Simulation summary

compound & space group & functional & result \\
\hline
Ni6Ga2B & Fm-3m & r2SCAN & nearest neighbours (Ni–B) 1.89 Å; nearest neighbours (Ni–Ga) 2.58 Å \\
Ca3Au2Ga4 intermetallic & #12 & r2SCAN & nearest neighbours (Ga–Ga) 2.59 Å; nearest neighbours (Au–Ga) 2.62 Å; nearest neighbours (Ca–Ga) 3.04 Å \\